formula  symmetry  method  principal component of the electric field gradient at the magnesium site [×10²¹ V/m²]  Mg quadrupolar asymmetry parameter ηQ  size of the Mg NMR quadrupolar coupling CQ [MHz]  highest zero-field quadrupole resonance frequency of the Mg nuclei [MHz]  principal component of the electric field gradient at the rhodium site [×10²¹ V/m²]  Rh quadrupolar asymmetry parameter ηQ
hexagonal BMg3Rh3Zn2  P-62m  DFT-r2SCAN  -0.50  0.11  2.40  0.718  -0.82  0.25